We ran r2SCAN+rVV10 on the reaction Si-H + CH3OH → Si-OCH3 + H2 of one molecule with one Si-H bond in hydrogenated amorphous silicon carbide (SiC:H) with 42% H (modelled as Si40C44H60) (at one 1.5 Å bond picked for a low transition state and for a low product, with the attacked Si bonded to 1 H and 3 C, and the leaving H to 1 Si, before the molecule comes) (remark: the glass is a bond-switching model) and found that its Bader charge of the attacked Si is 2.70 e and its Bader charge of the leaving H is -0.67 e.